DFT results

Mg2P2Se6 [C2/m], at 300 K by r2SCAN+rVV10 => cutoff frequency for 50% of the phonon heat transport in 100 nm grains 52 1/cm, cutoff frequency for 90% of the phonon heat transport in 100 nm grains 101 1/cm